Calculated properties

We ran r²SCAN+rVV10 on polar o-HfO₂ with 6.25% of the cations replaced by Gd and 1.56% of the O sites left vacant as compensation (clamped to the polar phase's (111) plane at -3% biaxial strain, in its own lowest orientation, one quasi-random Hf30Gd2O63 cell) and found that its effective coordination number of Gd is 6.8, its mean bond length of Gd is 2.292 Å, its effective coordination number of Hf is 6.6, its mean bond length of Hf is 2.107 Å, its effective coordination number of O is 3.3 and its mean bond length of O is 2.112 Å.